Within rev-vdW-DF2, CF3C(O)CC(CF)O on Cu(111) is found to have a nearest surface Cu distance from adsorbate C of 1.99 angstrom, a nearest surface Cu distance from adsorbate O of 2.04 angstrom, a d_max(O-C) within the adsorbate of 1.33 angstrom, a r_max(C–C), adsorbate-internal bonds of 1.54 angstrom and a d_max(C-F) within the adsorbate of 1.37 angstrom.